Computed values

r²SCAN gives cubic Li$_3$Sb (under biaxial strain of +1% in the (001) plane) a calculated band gap of 1.08 eV. In experiments on unstrained Li3Sb (β, Fm-3m), the band gap is 1.25 eV. HSE06 gives BaAgSeF (space group P4/nmm) a calculated band gap of 2.24 eV. GGA-PBEsol gives SrSn2Ge2 (space group P-3m1) a calculated band gap of 0.00 eV. LDA predicts that AgPdH$_3$ (space group P6$_3$/mmc) has a calculated band gap of 0.00 eV. HSE06 predicts that HgWO$_4$ (space group C2/c) has a calculated band gap of 3.50 eV. AM05 gives B$_5$N$_4$P (space group I$\bar{4}$) a calculated band gap of 3.01 eV. HSE06 predicts that LaOsSi3 (space group I4mm) (-3% biaxial strain in the (001) plane, other dimensions held) has a calculated band gap of 0.00 eV. HSE06 gives HfIrRh$_2$ (space group P4/mmm) a calculated band gap of 0.00 eV. B3LYP+SOC gives ordered Mg$_{0.25}$Cd$_{0.5}$Hg$_{0.25}$S (space group I$\bar{4}$2m) (under biaxial strain of -1% in the (001) plane) a calculated band gap of 2.45 eV. SG4 predicts that CaBiAsO6 (space group P312) has a calculated band gap of 1.74 eV. HSE12s predicts that ordered In$_{0.25}$Ga$_{0.25}$Al$_{0.5}$P$_{0.75}$As$_{0.25}$ (space group Cm) has a calculated band gap of 2.07 eV. HSE06 gives ordered BaS$_{0.25}$Se$_{0.75}$ (space group P4/mmm) a calculated band gap of 2.83 eV.